Simulation summary

bare wurtzite ZnO(10-10), surface O atom (bonded to 2 Zn, and to W of the adsorbate; 0.3 Å above the adsorbate-free surface's top heavy atom) beside the adsorbed product of the step WF6 → WF5* + F*, coverage 0.75 per nm² / r²SCAN ΔSCF on r²SCAN+rVV10 geometries (remark: its lab check passed, but had no case like this; the product may have lower forms; less sure, as electrons probably drifted into a level that the hole pulls down) / O 1s core-level binding energy (CLBE, from the surface's pre-adsorption vacuum level, aligned to one measured peak) 537.10 eV / ΔBE(O 1s) vs. the substrate peak 1.63 eV / ΔBE_final(O 1s) vs. substrate peak 0.20 eV
AlN(0001), with NH2 on three in four of the top Al atoms and NH3 on the rest, recoil ejection of NH3 from the surface, kick along the outward normal to the group NH3 as a whole, which has 1 N-Al bond to the surface and whose N lies 0.61 Å below the highest atom, 1.00 nm² cell at 0 K / r²SCAN / N–Al distance (bond to the surface, before recoil) 1.93 angstrom / group-internal mean N–H bond length, pre-kick 1.04 angstrom / initial net Bader charge of the group -0.06 e / q_Bader of the kicked N (before the kick) -1.57 e / mean Bader charge on the bonded Al neighbors before the kick 2.40 e
Pca2₁ HfO2 with Al on 6.25% and Nb on 6.25% of the cation sites, Hf28Al2Nb2O64 SQS (one configuration), (001) film strained biaxially by 0%, collective polarization reversal with role reversal of polar and spacer layers / r²SCAN (remark: not checked against measurements) / ferroelectric switching barrier 33.6 meV per formula unit / energy of the switched state relative to the initial state, with the dopant sites unchanged 9.0 meV per formula unit / c-axis spontaneous polarization, half the polarization change on switching 46.0 μC/cm²
amorphous ternary oxide containing indium and zinc in a mole ratio of 5 to 1, In atom (with a share of the trapped electrons; neighbours O at 2.09, 2.19, 2.27 and 2.56 Å; nearest metal In at 3.20 Å; 1.71 Å from the defect) at an O vacancy with one H 3.4 Å away (charge -1; as H on metal; the missing O was bonded to 3 In and 1 Zn; the metals nearest to the vacant site are In at 1.7 Å, In at 2.0 Å, In at 2.4 Å, In at 2.5 Å and Zn at 3.7 Å) / r²SCAN ΔSCF (remark: not checked against measurements; a learned potential made the glass; the structure isn't a minimum in HSE06; it may ionize in a larger cell; metals trap two of the electrons, and in HSE06 such forms are almost never as stable as charge +1; without the cell's charged background, about 0.2 eV higher per unit of positive charge) / core-electron binding energy shift ΔCEBE of In 3d from the In mean in the defect-free film -0.37 eV
the transition state of the gas-phase protolysis IrCl3 + HCOOH → Ir(HCOO)Cl2 + HCl, triplet path / ωB97X-D3(BJ) / H-Cl distance (forming bond) 1.32 angstrom / Mayer bond order between the bond-forming H and Cl atoms 0.87
entrance-channel complex of the gas-phase ScBr3 + SiF4 → ScBr2F + SiBrF3 exchange reaction, singlet state / ωB97X-D3(BJ) / r(Si–Br) for the bond made in the reaction 3.61 angstrom / Mayer bond order of the new Si–Br bond made by the reaction 0.04
Hf1 O4 Zr1 [Pc, no. 7], W substitutional on Hf, polar orthorhombic phase, Hf and Zr in alternate (001) planes, charge -2, spin 1, about C1 symmetry, nucleus: O with 2 Zr at 1.99 to 2.10 Å and 1 W at 2.07 Å, 2.07 Å from the atom with the most spin / DD-PBE0 on HSE06 geometries (remark: this charge is never the stable one) / a_iso(¹⁷O) -1.85 MHz / axial component of the ¹⁷O hyperfine tensor, (A∥ − A_iso)/2 2.99 MHz / spin density integrated over the atom's Voronoi cell 0.086 electrons
CuInP2S6-type monolayer of CuAlP2S6, in a form with the mobile ion in the middle plane, moved towards the other metal, on the polar form's lattice / r²SCAN+rVV10 (remark: not checked against measurements) / energy relative to the polar phase 167.53 meV per 10-atom cell
Ga1 N1, Nb substitutional on Ga, q = +1, spin S = 1/2 / r²SCAN / distance of the niobium atom from its nominal lattice position 0.11 angstrom
clean p(2×2)-reconstructed Si0.5Ge0.5(100) surface with asymmetric dimers, C atom (bonded to 2 H, C and S) of intact adsorbed EtSH, adsorbate coverage of 0.82 per nm² / PBEsol ΔSCF on r²SCAN+rVV10 geometries (remark: its lab check passed, but had no case like this; one random arrangement of the alloy; less sure, as electrons probably drifted into a level that the hole pulls down) / C 1s core-level binding energy (CLBE, from the surface's pre-adsorption vacuum level, aligned to one measured peak) 290.54 eV
Al7 B1 N8 [Cm, no. 8], Ni substitutional on B, ordered phase of the alloy, optimal growth conditions for incorporation, chemical potentials of 0 eV (Ni) and -1.72 eV (B) relative to their elemental references / r²SCAN with HSE06 band edges (remark: the host itself is unstable; the chemical potentials are unsure; not converged with the cell's size; the defect may not keep this charge in a larger cell; not checked against measurements) / defect formation energy ΔH_D,q (q = +2, E_F = E_V) 0.40 eV
atomic Si adsorbed on Ru/Si-terminated CsCl-type RuSi(110) precovered with 14.4 Si per nm², 0.97 nm² cell / rev-vdW-DF2 (remark: this method missed its lab check on clean surfaces; the surface itself rearranges; an adsorbed state may be short-lived) / ΔE_form (ref. SiH4(g) and H2(g)) 0.08 eV / coverage-induced change in adsorption energy from the clean surface (positive if weaker) 0.16 eV
intermediate in the insertion reaction MoBr4 + SiF2 → Mo(SiBrF2)Br3 in the gas phase, spin multiplicity 3, containing both old and new bonds / ωB97M-V//ωB97X-D3(BJ) (remark: not checked against measurements) / enthalpy change from the free reactants at 298 K -58.9 kJ mol⁻¹
Co-for-Si substitution at the (101) twin boundary of MnP-structure NiSi, 1.98 solute atoms/nm² / PBEsol + Landauer transport (remark: the same calculation in r2SCAN missed its lab check on pure metals' clean boundaries; a lower structure may exist; what a magnetic solute adds depends strongly on the functional; may not be converged) / ΔRA relative to the clean boundary 1.26 fΩ m² / RA 2.87 fΩ m² / average reflection probability R 64.5 % / Landauer conductance per unit area 0.2246 ×10¹⁵ S/m²
Cu [Fm-3m], randomly placed Ta atoms on Cu sites, 12.0 per 100 lattice sites / r²SCAN on PBEsol geometries / estimated relative weight of Cu states in the Fermi-level PDOS 62 % / estimated relative weight of Ta states in the Fermi-level PDOS 38 %
diamond cubic Si [Fd-3m], Au on Si's site next to interstitial Cr, charge +1, spin 1, about C3v symmetry, nucleus: Cr with 9 Si at 2.49 to 2.77 Å and 1 Au at 2.59 Å, part of the defect and with the most spin / HSE06 (remark: transition-metal guests' couplings missed their lab check; may be spin-contaminated; the orbital term is left out, and may be large) / smallest-magnitude principal value of the ⁵³Cr hyperfine tensor 41.9 MHz / ⁵³Cr A-tensor principal component of second-largest magnitude 41.9 MHz / largest-magnitude principal value of the ⁵³Cr hyperfine tensor 49.8 MHz / core spin-polarisation contribution to the ⁵³Cr Fermi contact term 101 MHz
amorphous ternary oxide containing indium and gallium in a mole ratio of 2 to 1, O atom (bonded to 1 In and 2 Ga at 1.84 to 2.26 Å), quenched structure 5, no defects / r²SCAN with semicore states (remark: such values missed their lab check; a learned potential made the glass) / ¹⁷O QCC (C_Q) 4.22 MHz
a-Si3N4 surface model with NH2 and NH terminations (areal densities of 4.3 and 4.3 nm⁻², respectively), band of the antisymmetric N-H stretch of weakly hydrogen-bonded NH2 bonded to Si (mixed with the symmetric N-H stretch of hydrogen-bonded NH2 bonded to Si; one mode per cell) at the reacting site before the step N-H* + HfCl4 → N-HfCl3* + HCl, 1.2 nm² per periodic cell / r²SCAN+rVV10 (remark: such values missed their lab check in r2SCAN+rVV10; one small patch, and a learned potential made the glass) / ω_harm 3517 1/cm
α-Al2O3(0001), initially bare, with O replaced by 2 Cl at 2.9 per nm², recoil ejection of AlCl from the surface, kick along the outward normal to the group fragment of 1 Al and 1 Cl as a whole, which has 2 Al-O and 2 Al-Cl bonds to the surface and whose Al lies 1.64 Å below the highest atom, 1.37 nm² cell at 0 K / r²SCAN / mean Bader charge on the bonded O neighbors before the kick -1.67 e
wurtzite ZnO with 8.33% Be on the cation sublattice, (0001) thin film under +3% biaxial strain, one quasirandom Zn44Be4O48 supercell, monodomain state / r²SCAN (remark: not checked against measurements) / piezoelectric stress constant e33 1.73 C m⁻² / piezoelectric stress constant e31 -0.37 C m⁻² / piezoelectric stress constant e15 -0.35 C m⁻² / effective thin-film piezoelectric coefficient e31,f -1.39 C m⁻²
2H-MoTe2 [P63/mmc], Gd on Mo's site / HSE06 (remark: a charge may not be stable; not checked against measurements; 4f levels left out) / charge-state transition level (−2/−3) referenced to the VBM 1.12 eV / charge-state transition level (−2/−3) under the CBM 0.08 eV
H interstitial in amorphous In-Hf-Zn-O (In:Hf:Zn = 3:1:2), mean over samples, E_F = E_c, versus ½H2 / r²SCAN (remark: a learned potential made the glass; not checked against measurements) / ΔE_f of the most stable configuration among the sites, q = +1 -1.02 eV / formation energy at the most stable site in charge state -1 (hydride only at charge -1) 0.55 eV
monoclinic ZrO2 [P21/c], In on Zr's site, charge +1, spin 1, about C1 symmetry, nucleus: O with 2 Zr at 2.08 to 2.13 Å and 1 O at 2.32 Å, 2.98 Å from the atom with the most spin / HSE06 (remark: a lower, rearranged state exists) / ¹⁷O principal hyperfine coupling constant (smallest in magnitude) 25.5 MHz / ¹⁷O A-tensor eigenvalue of intermediate magnitude 27.0 MHz / principal component of A(¹⁷O) with the largest absolute value -124 MHz / core contribution to the ¹⁷O Fermi contact term 43.2 MHz
gas-phase abstraction Nb((CH3)3CN)(N(CH3)2)3 + OH → Nb(CH3C(CH2)(CH3)N)(N(CH3)2)3 + H2O / PBE0-D3(BJ)//ωB97X-D3(BJ) (remark: the same calculation in ωB97M-V missed its lab check on activation energies) / activation enthalpy at 298 K relative to the separated reactants on the doublet surface -26.0 kJ mol⁻¹